| compound | space group | case | theory | mean density of states in a window of roughly ±0.4 eV centred on EF [states/eV per atom] |
|---|---|---|---|---|
| BaPdZn₂ | R3m | Ga replacing Zn (GaZn) (site 2 of 2), 1/16 substitution | AM05 | 0.554 |
| Ru5Pt3 | Cmm2 | neutral Pt vacancy (site 2 of 2), 32-atom cell | SOGGA | 1.170 |